DFT results

Ru2Si, (010) film, about 8 Å thick, with Pd for the outermost Ru by DFT-PBEsol => near-Fermi-level density of states (DOS, window half-width ≈ 0.2 eV) 0.587 states/eV per atom
(110)-oriented yttrium hexaboride surface in Pm3̄m, cubic, 8.6 Å slab by DFT-r2SCAN => near-Fermi-level density of states (DOS, window half-width ≈ 0.2 eV) 0.267 states/eV per atom
Ag4Cu3 in C2/m, (110) surface, 10.9 Å film by r2SCAN+SOC => near-Fermi-level density of states (DOS, window half-width ≈ 0.2 eV) 0.284 states/eV per atom
(010)-oriented La₆CuSe₅ surface in C2/m, monoclinic, 19.1 Å slab by DFT-HSE06 => near-Fermi-level density of states (DOS, window half-width ≈ 0.2 eV) 0.436 states/eV per atom
Ag₂Al in Cm, monoclinic by DFT-r2SCAN => near-Fermi-level density of states (DOS, window half-width ≈ 0.2 eV) 0.246 states/eV per atom
LaScNi2Si2 in P-3m1 by HISS => near-Fermi-level density of states (DOS, window half-width ≈ 0.2 eV) 0.290 states/eV per atom
(110)-oriented ScAuZnAl surface in F4̄3m, cubic, 6.8 Å slab by DFT-PBEsol => near-Fermi-level density of states (DOS, window half-width ≈ 0.2 eV) 0.614 states/eV per atom
cesium hexabromotungstate(IV) in Fm3̄m, cubic, (111) surface, 18.3 Å slab by BEEF-vdW => near-Fermi-level density of states (DOS, window half-width ≈ 0.2 eV) 1.466 states/eV per atom
(100)-oriented SrPt₂SnAs surface in P2₁/m, monoclinic, 9.1 Å slab by DFT-PBEsol => near-Fermi-level density of states (DOS, window half-width ≈ 0.2 eV) 0.523 states/eV per atom
La3Pt2Cu4, (001) film, about 8 Å thick ({10-11} on the underlying hexagonal axes), with Ni for the outermost Cu by vdW-DF => near-Fermi-level density of states (DOS, window half-width ≈ 0.2 eV) 0.423 states/eV per atom
(112̄0)-oriented Mn₄AlC₂As surface in P6̄m2, hexagonal, 7.3 Å slab by DFT-r2SCAN => near-Fermi-level density of states (DOS, window half-width ≈ 0.2 eV) 0.478 states/eV per atom, spin polarisation in the vicinity of the Fermi level -1.33 %, maximum site-projected spin moment 2.925 μ_B
(010)-oriented TiMo₃ surface in Cmmm, orthorhombic, 9.0 Å slab by HSEsol (remark: doubtful) => near-Fermi-level density of states (DOS, window half-width ≈ 0.2 eV) 0.811 states/eV per atom